GaP, Si_Ga-Si_Ga associate, charge +1, C2v symmetry, local vibrational mode: the 2nd highest of 6, shared by the defect's Si and Si / RPBE at r²SCAN's lattice / ω_harm (64-site cell, 1 k-point) 450 cm^-1
θ-Al2O3 (space group C2/m), Zr_i migration, path: the lowest for long-range travel along one line, charge +2 / r²SCAN (remark: a rival form or path lies close; not checked against measurements) / ΔP_min, lowest principal value of the transition-state elastic dipole tensor less the orientational average of the ground-state one (P > 0 for expansion) -11.5 eV / middle eigenvalue of ΔP = P_saddle − ⟨P_ground state⟩, with ⟨ ⟩ the average over orientations (positive for lattice expansion) -5.8 eV / ΔP_max, largest principal elastic dipole of the transition state after subtracting the orientation-averaged ground-state dipole (positive for dilatation of the crystal) 11.3 eV
bare GaN(10-10) surface, ordered monolayer of the phosphonic acid C6H2F5O3P (R-PO(OH)2 → RPO3H* + H*, R = pentafluorophenyl, H* on a surface anion), packing density 4.06 molecules/nm², 2 per supercell / r²SCAN+rVV10 on rev-vdW-DF2 geometries (remark: not checked against measurements; protons moved, so the layer isn't quite the equation's product) / average reaction energy per adsorbate (uncoated surface and gas as reference, negative = favourable) -5.03 eV
pair of (110)-oriented C11b MoSi2 crystals joined through 7 atomic (111) planes of B1-structure TaN with N termination, bottom/middle/top, surface cell ratio 3:7:3, ε_max = 3.3%, in-plane rotation of close-packed rows between adjacent crystals 19° (lower interface), 19° (upper interface) / r²SCAN (remark: this method missed its lab check; an idealized interface; a layer is distorted or partly rebuilt; counted to the lower form of the bare face) / work of adhesion between the lower MoSi2 and the TaN 1.81 J/m2 / Wad between TaN and the overlying MoSi2 1.66 J/m2
bare rutile GeO2(110), ordered monolayer of the phosphonic acid C4H11O3P (R-PO(OH)2 → RPO3H* + H*, R = butyl, H* on a surface anion) / BEEF-vdW on rev-vdW-DF2 geometries (remark: this kind of calculation missed its lab check; sensitive to the slab's thickness; at one density or more, not every molecule is bonded to the surface; at one density or more, protons moved, so the layer isn't quite the equation's product; at one density or more, a proton has passed between the heads, so the equation gives their average form) / optimal packing density among 2.8, 3.74 and 4.2 (lowest energy per molecule) 2.80 molecules/nm²
Ir diffusion along the (10-12)[1-210] symmetric tilt grain boundary in hcp Ru / RPBE (remark: the same calculation in r2SCAN missed its lab check) / segregation energy relative to the most stable site in bulk Ru (negative = favourable) 0.03 eV
amorphous In-Ga-Zn-O (In:Ga:Zn = 2:3:1), Ga atom (bonded to 4 O; 3.88 Å from the defect) at an O vacancy holding one H (charge +1; as H on metal; the missing O was bonded to 2 In and 2 Ga; nearest metals Ga at 1.9 Å, Ga at 2.2 Å, In at 2.4 Å, In at 2.4 Å and Zn at 3.5 Å) / HSE06 on r²SCAN geometries (remark: such values missed their lab check; a learned potential made the glass) / gallium-71 quadrupolar coupling C_Q 15.4 MHz
dissociation of adsorbed W(C6H6) into W* and C6H6* on W(110) / harmonic transition-state theory on rev-vdW-DF2 (remark: this method missed its lab check on barriers; an adsorbate's ring lies on the surface, and has nearly left its metal) / log10 of the rate constant of the forward reaction in s⁻¹ at 200 °C 8.0 / log10 of the rate constant of the forward reaction in s⁻¹ at 300 °C 8.9 / log10 of the rate constant of the forward reaction in s⁻¹ at 400 °C 9.5
amorphous In-Ga-Zn-O (In:Ga:Zn = 3:1:1), O atom (bonded to 2 In, 1 Ga and 1 Zn; 2.55 Å from the defect) at an O vacancy holding one H (charge +1; as H on metal; the missing O was bonded to 2 In, 1 Ga and 1 Zn; nearest metals Ga at 1.7 Å, In at 2.2 Å, In at 2.3 Å, Zn at 2.7 Å and Ga at 3.2 Å) / r²SCAN (remark: such values missed their lab check; a learned potential made the glass; includes a lasting rearrangement of the glass) / oxygen-17 quadrupolar coupling C_Q 3.21 MHz / EFG asymmetry parameter η 0.67
(2×1)-reconstructed Si(100) surface with each dimer atom capped by a single Cl, etch step (*Si)2(*SiCl)SiCl + Cl2(g) → (*Si)2SiCl2 + *SiCl2 (Cl2 breaking the Si-Si dimer bond; biaxially strained by +2%), 1.23 nm² slab model / r²SCAN+rVV10 (remark: a state is metallic, and so sensitive to the k-mesh; its electronic state is in doubt; its k-points omit Γ, so the gap may be too wide) / theoretical thin-slab band gap including surface states at the transition state 0.05 eV
interstitial H near the interface of SiO2 on Si(111), 5.2 Å into the amorphous SiO2 from interface 1, bonded to 1 H at charge +1, bonded to 1 H at charge -1 / HSE06 (remark: one site in one model; its rebonding leaves an atom further out short of a bond; the defect moves or rebonds away from this site; this method missed its lab check) / A_iso(29Si) of the atom with the highest spin population, q = 0 -261.9 MHz
bare ZrN(100) surface, ordered monolayer of the carboxylic acid C9H18O2 (R-COOH → RCOO* + ½ H2, R = octyl), packing density 3.82 molecules/nm², 2 per supercell / rev-vdW-DF2 (remark: this kind of calculation missed its lab check) / coating thickness t (highest atom of the surface before coating to highest atom of the monolayer, H ignored) 9.9 angstrom
slab model of the antipolar orthorhombic Pbca ZrO2 (001) surface (free-standing, 6 cation layers), hkl in the 10.1 × 5.3 × 5.1 Å cell setting, NH-for-O substitution at 2 per 53 Å² on each face / r²SCAN+rVV10 (remark: not checked against measurements) / mean cation–O bond length for 4-coordinate O at the surface 2.23 angstrom / average Bader charge of 4-fold coordinated surface O -1.36 e
amorphous indium gallium zinc oxide (In:Ga:Zn = 2:2:1 in atomic ratio) with interstitial hydrogen, N = 168 atoms, sample 8 / HISS (remark: a learned potential made the glass; the activation energy is too high, to judge by measurements) / percolation barrier for migration, referenced to the deepest site, charge +1 1.10 eV
interstitial Ag impurity in hydrogenated silicon carbonitride dielectric (amorphous SiCN:H, [H] = 21 at.%), charge q = +1, EF − E_VBM = Eg/2, mean of the per-cell minimum-energy sites / r²SCAN (remark: not checked against measurements; the glass is a bond-switching model; the guest binds to a flaw of the glass in some cells; the glass settled further in some cells) / solution energy with bulk silver as the reference state 1.64 eV / solution energy relative to a free Ag atom -1.24 eV
α-Ga2O3, Ni_Ga defect, 1 × 10^20 defects per cm^3, each with charge -1 and 2 unpaired electrons, no scattering by free carriers, mean over crystal directions / PBEsol (partly with r²SCAN force constants) + T-matrix and Boltzmann transport (remark: the same calculation in r2SCAN missed its lab check on dopants that give free carriers; the defect's scattering is probably a little low; leaves out scattering by the defect's spin or reorientation) / phonon thermal conductivity at room temperature with defect-induced force-constant changes but no mass difference 15.0 W m⁻¹ K⁻¹
rutile SnO2 (space group P4_2/mnm), In_Sn-N_O associate, minimum-energy configuration at every charge state / HSE06 (remark: the pair may not be bound; its two charges lie on unlike sites or axes; not checked against measurements) / (+3/-1) thermodynamic transition level above the valence band edge 1.48 eV / linear pressure coefficient of ε(+3/-1) − E_VBM -6 meV/GPa / pressure coefficient of the (+3/-1) transition level relative to the conduction band, as depth below the CBM 61 meV/GPa
amorphous InGaZnO4 with 6.9 OH per nm², band of the Al-O stretch of O bonded to Al, Ga and In (mixed with the In-O stretch of O bonded to Al, Ga and In; one mode per cell) at the reacting site before the step O-AlMe(OiPr)* + H2O → O-Al(OH)(OiPr)* + CH4 (earlier: AlMe2(OiPr) monomer binds at O-H and loses Me as CH4), 1.2 nm² cell / PBEsol (remark: one small patch, and a learned potential made the glass) / average length of the stretching bonds 1.797 angstrom
single Y atom on freestanding monolayer 1H-MoS2 with a top-and-bottom S pair both substituted by O / RPBE on r²SCAN+rVV10 geometries (remark: not checked against measurements) / Eb for penetration through the sheet, from the most stable site 4.58 eV
AlH2(CH3)(ads) → AlH(CH3)(ads) + H(ads) on RuAl(110) with mixed Al/Ru termination / harmonic transition-state theory on optB88-vdW//rev-vdW-DF2 (remark: the same calculation in rev-vdW-DF2 missed its lab check on barriers) / common logarithm of the reaction probability per molecule striking the surface from the gas at 300 °C 0.0
additional S atom in a-Ta2N, single-cell result, most stable binding site, local environment Ta 2.51, 2.52, 2.52, 2.56, 2.61 Å, without zero-point energy / RPBE on rescaled r²SCAN geometries (remark: not checked against measurements; a most stable site has a host atom moved to another place, and a lower one may have been missed; a learned potential made the glass) / E_sol (most stable site, per atom, vs. triplet S2 gas) -2.83 eV
gas-phase oxidative addition CuCp + H2O → CuHCp(OH) / CCSD(T)//ωB97X-D3(BJ) (remark: the same calculation in ωB97M-V missed its lab check on transition metals' reaction enthalpies) / heat of reaction ΔH at 298 K 43.8 kJ/mol
gas-phase ligand exchange Ti(CH3)2Cp2 + SiH3N(CH3)2 → Ti(N(CH3)2)(CH3)Cp2 + SiH3CH3 / transition-state theory with Eckart tunneling on PBE0-D3(BJ)//ωB97X-D3(BJ) (remark: not checked against measurements) / base-10 logarithm of the limiting high-pressure rate constant k∞ in cm³ molecule⁻¹ s⁻¹ at 100 °C -40.6 / base-10 logarithm of the limiting high-pressure rate constant k∞ in cm³ molecule⁻¹ s⁻¹ at 200 °C -35.9 / base-10 logarithm of the limiting high-pressure rate constant k∞ in cm³ molecule⁻¹ s⁻¹ at 300 °C -32.7 / base-10 logarithm of the limiting high-pressure rate constant k∞ in cm³ molecule⁻¹ s⁻¹ at 400 °C -30.5
gas-phase dissociation V(vinyl)4⁺ (rearranged) → V(vinyl)3 + C2H3⁺ / ωB97M-V//ωB97X-D3(BJ) (remark: not checked against measurements; far from the other functionals) / ΔE_diss(0 K) 5.86 eV